DFT results

Within r2SCAN, Y6Ru4ZnCd (P4/mmm) (at 1 GPa) is found to have a lattice parameter a of 3.423 Å, a lattice constant c of 42.91 Å, a density of 7.369 g cm⁻³, a mean nearest-neighbour (NN) spacing of 2.957 Å, a shortest bond length from Ru to its first coordination sphere of 2.892 Å and a first-shell Ru bond distance (max.) of 2.981 Å.

Within r2SCAN, La<sub>2</sub>FeAlO<sub>6</sub> (lanthanum iron aluminum oxide) (C2/m, monoclinic) (+2% biaxial strain in the (001) plane) is found to have a lattice parameter a of 9.639 Å, a lattice constant b of 5.556 Å, a lattice constant c of 5.486 Å, a density of 6.404 g cm⁻³, a mean nearest-neighbour (NN) spacing of 2.026 Å and a shortest bond length from La to its first coordination sphere of 2.397 Å.

Within PBEsol, Hf<sub>3</sub>FeCo<sub>2</sub> intermetallic (P-3m1, trigonal) is found to have a lattice parameter a of 4.394 Å, a lattice constant c of 10.76 Å, a density of 13.09 g cm⁻³, a mean nearest-neighbour (NN) spacing of 2.681 Å, a shortest bond length from Hf to its first coordination sphere of 2.676 Å and a first-shell Hf bond distance (max.) of 2.704 Å.

Within HSE06, NaBiTi<sub>2</sub>O<sub>6</sub> (sodium bismuth titanium oxide) (C2/c, monoclinic) is found to have a lattice parameter a of 11.14 Å, a lattice constant b of 9.943 Å, a lattice constant c of 6.148 Å, a density of 4.444 g cm⁻³, a mean nearest-neighbour (NN) spacing of 1.885 Å and a β angle of the conventional unit cell of 111.5 deg. Experimentally, Na0.5Bi0.5TiO3 (alloy, rhombohedral perovskite, R3c) has a density of 6.01 g/cm³ (ceramic, X-ray density, powder XRD Rietveld).